First-principles data

hexagonal MoP in #187, vacancy-assisted Na migration, Mo-site substitutional–vacancy pair, vacancy also on the Mo site; r²SCAN (remark: not checked against measurements; a structure wasn't relaxed in its final electronic state; activation energies built on it missed their lab check); E$_{m}$ in the (001) plane: 3.92 eV; upper bound on the barrier to 3D long-range migration, E$_{m}$: 5.35 eV; E$_{saddle}$,max (solute hops) − E$_{min}$ (solute–vacancy pair): 0.84 eV
hexagonal NbB$_{2}$ in #191, vacancy-assisted Cr migration, Nb-site substitutional–vacancy pair, vacancy also on the Nb site; PBEsol on r2SCAN geometries (remark: not checked against measurements; activation energies built on it missed their lab check); E$_{m}$ in the (001) plane: 5.45 eV; upper bound on the barrier to 3D long-range migration, E$_{m}$: 8.42 eV; E$_{saddle}$,max (solute hops) − E$_{min}$ (solute–vacancy pair): 3.14 eV